First-principles data

Within HSE06+BSE, Ge2H12B2N2 (space group P2_1/c, no. 14) is found to have a lowest direct exciton binding energy of 0.905 eV and a refractive index at 589 nm including excitonic effects of 1.937.
Na5InF8 (space group R-3m, no. 166) (initialized in the C2/m phase) was studied in HSE06+BSE, where its lowest direct exciton binding energy equals 1.807 eV, its spectral position of the lowest-energy bright exciton equals 5.035 eV, its strong optical absorption onset E_onset at 10 μm⁻¹ equals 4.884 eV, its reflectance R at λ = 589 nm equals 3.019 % and its index of refraction at 589 nm equals 1.421.